Simulation summary

- K3NbSeTe3 (R3m), neutral Te vacancy, 32-atom cell: PBEsol total spin moment per cell 1.995 μB, largest atomic spin magnetic moment 1.085 μB
- AlCu8, (100) thin film, around 8 Å thick, {110} surface in the parent cubic setting, substitutional Ag on the outermost Cu sites: LDA (remark: doubtful) DOS within ~0.2 eV of EF 0.293 states/eV per atom
- tetragonal Zr12HfMg3 (P4/mmm), neutral Mg-on-Zr antisite defect (site 5 of 5), simulation box of 32 atoms: r2SCAN+D3(BJ)-ATM DOS within ~0.4 eV of EF 1.063 states/eV per atom
- MgMoF6 (P-31c), In substituting for Mo, 1 in 6: r²SCAN a-axis length 4.994 Å, unit-cell edge length c 9.462 Å, mean dopant-site bond length (CN = 6) 2.074 Å, volumetric strain based on volume per atom 0.769 %